formula & case & method & remark & result \\
\hline
dried amorphous SiO2, with strained, exposed Si and 1.4 free OH per nm² & surface Si atom (bonded to 4 O; 2.3 Å below the adsorbate-free surface's top heavy atom) beside intact adsorbed TaCl5, coverage 0.69 per nm² & r²SCAN+rVV10 & one small patch, and a learned potential made the glass; the surface is metastable, as it has a lower form; at best metastable, as a reacted form is lower; a bond of the surface opens & shortest bond length Si-O 1.58 Å; longest bond length Si-O 1.87 Å \\
a-InGaZnO4 functionalized with OH at 6.9 groups/nm² & Si atom (in C6H15O3Si; bonded to 3 O, and to O of the surface) of the adsorbed product of the step O-H* + Si(OEt)4 → O-Si(OEt)3* + EtOH, adsorption density 0.86 nm⁻² & r²SCAN+rVV10 & one small patch, and a learned potential made the glass; the surface is metastable, as it has a lower form; the product may have lower forms & shortest bond length Si-O 1.62 Å; longest bond length Si-O 1.64 Å; bond length Si-O (to the surface) 1.60 Å; height above the adsorbate-free surface's top heavy atom 1.0 Å \\
silicon (100) surface in the 2×1 reconstruction with one hydrogen atom bonded to each dimer atom & Si atom (in C5H13O2Si; bonded to 2 O and C, and to Si of the surface) of the adsorbed product of the step Si-H* + Si(nPr)(OMe)3 → Si-Si(nPr)(OMe)2* + MeOH, adsorption density 0.85 nm⁻² & r²SCAN+rVV10 & the product may have lower forms & shortest bond length Si-O 1.64 Å; longest bond length Si-O 1.65 Å; bond length Si-C 1.86 Å; bond length Si-Si (to the surface) 2.36 Å; height above the adsorbate-free surface's top heavy atom 2.2 Å \\
hydroxylated alpha-phase Al2O3 (0001) with 15.3 × 10¹⁴ bridging OH groups per cm² & Si atom (in C6H15O3Si; bonded to 3 O, and to O of the surface) of the adsorbed product of the step O-H* + Si(OEt)4 → O-Si(OEt)3* + EtOH, adsorption density 0.73 nm⁻² & r²SCAN+rVV10 & the product may have lower forms & shortest bond length Si-O 1.64 Å; longest bond length Si-O 1.65 Å; bond length Si-O (to the surface) 1.61 Å; height above the adsorbate-free surface's top heavy atom 1.7 Å \\